First-principles data

We ran DFT-HSE06 on the Tm₂MgSe₄ spinel(110) surface (terminated by a half layer of Tm over Se, from the bulk band edges) (remark: 4f levels left out) and found that its electron affinity is 3.94 eV.

When the (001) surface of τ-MnAl (space group P4/mmm) (ending in Mn over Al) is calculated with DFT-r2SCAN, the WF is 3.74 eV.

When Al on the Ga site paired with C on the O site in β-gallium oxide is calculated with PBE0, the (0/−1) CTL above the VBM is 4.14 eV and the (−1/−2) CTL above the VBM is 4.32 eV.

When the monoclinic titanium monoxide(010) surface (terminated by TiO over TiO) is calculated with DFT-r2SCAN, the isotropic part of the surface stress tensor (positive for tension) is 2.9 N/m.

We ran DFT-r2SCAN on the neutral O vacancy in double perovskite barium indium niobate (oxygen chemical potential at its upper limit) and found that its defect formation energy is 5.05 eV.

When the NbIrSi(001) surface (space group Pnma) (terminated by Nb over Si) is calculated with DFT-r2SCAN, the outward relaxation of surface Nb atoms relative to the slab center is -0.18 Å.

We ran r2SCAN+U on the perovskite Mn₂CrSbO₆(001) surface (terminated by a half layer of Mn₂O₂ over 2 O, from the bulk band edges) and found that its electron affinity is 3.04 eV.

When a chemically disordered alloy of SrₓBa₁₋ₓGd₂O₄ (x = 0.5) (space group Pnma) is calculated with DFT-HSE06, the computed energy band gap is 4.89 eV.

We ran DFT-r2SCAN on the neutral Sc vacancy in yttrium scandate (space group P6₃cm) (scandium chemical potential at its upper limit) and found that its unrelaxed defect formation energy is 14.56 eV and its ΔM_net is 1 Bohr magnetons.

We ran DFT-r2SCAN on the neutral N vacancy in epsilon-dititanium nitride (space group P4₂/mnm) (nitrogen chemical potential at its upper limit) and found that its unrelaxed defect formation energy is 4.74 eV and its ΔM_net is 0.0 Bohr magnetons.

When Mg on Ga's site in ScGa3N4 (space group Cm) (site 2a at 0.24 0 0.9) is calculated with DFT-HSE06, the (+3/+2) CTL above the VBM is 0.10 eV, the (+3/+2) CTL below the CBM is 3.29 eV, the (0/−1) CTL above the VBM is 0.47 eV and the (0/−1) CTL below the CBM is 2.91 eV.

We ran DFT-HSE06 on C on O's site next to interstitial H in monoclinic HfO2 (space group P21/c) (remark: C_O–H_i(+7) may not be converged; the host may rearrange around C_O(+6); C_O(+6) may not be converged) and found that its binding energy of the complex (energy cost of separating the pair) for (C_{O}-Hᵢ)••••••• formed from C_{O}•••••• + Hᵢ• is -1.83 eV.